DFT results

formula	symmetry	system	method	remark	result	lab value
Cu3Ga5Al3	I4mm	-	r2SCAN	-	total magnetic moment per atom 0.00 μ_B/atom	-
AsCsIn2Sb	Pmmn	-	phonons alone in PBEsol, at 300 K	-	electron MFP at 300 K 10.3 nm	-
ordered SnSe0.2S0.8	Cmc21	-	r2SCAN	-	K_0 22 GPa	-
LaNb3S6	P6322	temperature: 300	Boltzmann equation in PET-MAD, on a structure that the potential relaxed and DFT didn't	-	proportion of lattice thermal conductivity due to interband phonon tunnelling at 300 K (Boltzmann transport, machine-learned interatomic potential) 2.05 %; relative contribution of four-phonon processes to the scattering of heat-carrying modes at 300 K, from the Boltzmann transport equation with a machine-learned potential 5.2 %; Λ at κ_cum/κ_L = 0.5 (MLP-based phonon BTE, 300 K) 29.8 nm; κ_L along a at 300 K (MLIP, BTE) 6.94 W m-1 K-1; lattice contribution to the thermal conductivity along b at 300 K (Boltzmann transport, ML interatomic potential) 6.94 W m-1 K-1; lattice thermal conductivity along the c axis at 300 K (BTE, MLIP) 4.25 W m-1 K-1	-
ordered Mg0.5Hg0.5O	R-3m	carriers: electrons	full matrix elements in PBEsol, on HSE06's bands	not converged	μ_e from full e–ph matrix elements 160 cm²/(V s)	-
CaO5V2	Pmmn	-	r²SCAN+U	-	maximum local magnetic moment 0.71 μB; magnetisation μ_0M 0.00 T; ferromagnetic stabilization energy relative to the lowest competing magnetic order -15 meV per magnetic atom	-
BaGe2Sb2	P42mc	-	r2SCAN	-	shear modulus 24 GPa; Young's modulus of elasticity 60 GPa	-
Cu2O4Sr	Ibam	temperature: 300	r²SCAN+U	-	largest eigenvalue of κ_lat (r2SCAN+U, phonon BTE, T = 300 K) 22.30 W m-1 K-1; orientation-averaged κ_ph at 300 K with all elements monoisotopic (Boltzmann transport, r2SCAN with a Hubbard U correction) 10.66 W m-1 K-1; four-phonon scattering fraction for heat-carrying modes at 300 K from the Boltzmann transport equation with r2SCAN+U 8.0 %; Λ_50 (r2SCAN+U phonon BTE, 300 K) 13.1 nm; BTE-calculated LTC along the a axis at 300 K using r2SCAN+U 22.30 W m-1 K-1; r2SCAN+U phonon thermal conductivity in the b direction at 300 K from the Boltzmann transport equation 4.28 W m-1 K-1	-
In3MgN3O	Pmc21	(110) surface plane	r²SCAN+rVV10	-	specific surface energy 1.50 J m-2	-
LaGeTaO6	P312	-	HSE06	-	calculated direct band gap 5.12 eV; calculated SOC-corrected band gap 5.07 eV	-
wurtzite ClCu	-	-	r²SCAN, for one domain at 0 K	-	magnitude of the longitudinal piezoelectric coefficient d_33 along c 16.7 pC/N	-
B3GeNa	Pnnm	-	r2SCAN	-	shear modulus 80 GPa; Young's modulus of elasticity 190 GPa	-
chalcopyrite BeP2Si	-	temperature: 300	Boltzmann equation in PET-MAD, on a structure that the potential relaxed and DFT didn't	-	proportion of lattice thermal conductivity due to interband phonon tunnelling at 300 K (Boltzmann transport, machine-learned interatomic potential) 0.39 %; relative contribution of four-phonon processes to the scattering of heat-carrying modes at 300 K, from the Boltzmann transport equation with a machine-learned potential 6.0 %; Λ at κ_cum/κ_L = 0.5 (MLP-based phonon BTE, 300 K) 637.3 nm; κ_L along a at 300 K (MLIP, BTE) 130.22 W m-1 K-1; lattice contribution to the thermal conductivity along b at 300 K (Boltzmann transport, ML interatomic potential) 130.22 W m-1 K-1; lattice thermal conductivity along the c axis at 300 K (BTE, MLIP) 120.56 W m-1 K-1	-
BeTe	F-43m	-	r²SCAN+rVV10	-	calculated density 5.06 g/cm^3; energy above the lowest-energy combination of other phases -461 meV/atom; cohesive energy 3.66 eV/atom	density = 5.09 g/cm³ (zincblende, calculated density), cohesive energy = 661 kJ/mol, or 3.43 eV per atom (heats of formation)
BF7S	I-4	(510) surface plane	r²SCAN+rVV10	perhaps lowered by a distortion	specific surface energy 0.07 J m-2	-
S3Sc2	C2/m	-	r2SCAN	-	shear modulus 31 GPa; Young's modulus of elasticity 77 GPa	-
Sr2HgSn	Fm-3m	temperature: 600, bands: hse06, carriers: holes, doping: 19	AMSET without the carriers' screening of phonons (r²SCAN's bands fitted to HSE06's, without spin-orbit coupling)	-	intrinsic hole–polar-phonon scattering rate at 600 K 21.1 per ps; p-type Seebeck coefficient S (10¹⁹ cm⁻³, 600 K, AMSET) 410 μV/K	-
ordered Sr0.5Ca0.5Ge0.5Si3.5Ta2O14	P1	-	r2SCAN	-	enthalpy of formation -3.01 eV/atom	-
NbO7V2	Pa-3	(100) surface plane	r2SCAN	-	specific surface energy 0.56 J m-2	-
AlAs	Pbam	-	DD-r²SCANH with spin-orbit coupling	-	calculated band gap E_g 2.48 eV	AlAs (F-43m): band gap = 2.16 eV (298 K)
cubic FOY	F-43m	(211) surface plane	r2SCAN	-	specific surface energy 1.24 J m-2	-
Bi2In4S9	P21/m	-	r²SCAN+rVV10	-	κ_ph,a (300 K, r2SCAN BTE) 0.52 W m-1 K-1; phonon thermal conductivity along b at 300 K from r²SCAN Boltzmann transport calculations 1.46 W m-1 K-1; c-axis κ_lat at 300 K from first-principles Boltzmann transport (r²SCAN) 0.53 W m-1 K-1; phonon mean-free-path at a normalised accumulated thermal conductivity of 0.5 at 300 K (Peierls–Boltzmann equation, r²SCAN) 5.7 nm; isotropic average of the lattice thermal conductivity tensor at 300 K without isotopic disorder (phonon Boltzmann equation, r2SCAN meta-GGA) 0.84 W m-1 K-1; four-phonon (4ph) share of scattering among the phonons responsible for heat transport at 300 K from the Peierls–Boltzmann equation in r2SCAN 15.0 %	-
ordered Zr0.75Ti0.25N	P-3m1	-	r2SCAN	-	λ⟨ω²⟩ (r2SCAN, with any SOC correction) 427 meV²; ω_log (r2SCAN, with any SOC correction) 32.7 meV	-
As2Be3SiTe2	P-4m2	temperature: 300	r2SCAN	-	largest eigenvalue of κ_lat (r2SCAN, phonon BTE, T = 300 K) 76.35 W m-1 K-1; isotropic average of the lattice thermal conductivity tensor at 300 K without isotopic disorder (phonon Boltzmann equation, r2SCAN meta-GGA) 87.51 W m-1 K-1; four-phonon (4ph) share of scattering among the phonons responsible for heat transport at 300 K from the Peierls–Boltzmann equation in r2SCAN 11.7 %; phonon mean-free-path at a normalised accumulated thermal conductivity of 0.5 at 300 K (Peierls–Boltzmann equation, r²SCAN) 198.7 nm; κ_ph,a (300 K, r2SCAN BTE) 76.35 W m-1 K-1; phonon thermal conductivity along b at 300 K from r²SCAN Boltzmann transport calculations 76.35 W m-1 K-1	-